crystal & system & method & remark & share of the named motion in the band [%] \\
\hline
low-cristobalite SiO$_{2}$(101) (single-silanol coverage: 4.9 nm⁻²) & band of the symmetric La-O stretch of OH bonded to La (one mode per cell) at the reacting site before the step La-O-H* + Hf(NMe2)4 → La-O-Hf(NMe2)3* + HNMe2 (earlier: LaCp3 binds at O-H and loses Cp as CpH, then H2O replaces the grafted group's Cp with OH, releasing CpH (twice)), 1.6 nm² cell & r2SCAN+rVV10 & other bonds also changed, which the equation doesn't show; less sure, as it couples to atoms that were held & 68 \\